First-principles data

Within r2SCAN+rVV10, Si2BP (Cc, monoclinic) is found to have a shear modulus of 104 GPa and a Young's modulus of 244 GPa.
Gd2TiO5 (Pnma, orthorhombic) was studied in r2SCAN+U, where its bulk modulus equals 142 GPa.
AgGaTeSe (I212121, orthorhombic) was studied in r²SCAN, where its density equals 5.76 g/cm³, its energy above competing phases equals 14 meV/atom and its cohesive energy equals 3.05 eV/atom.
NiTeO4 (P21/c, monoclinic) was studied in r2SCAN+U, where its bulk modulus equals 164 GPa.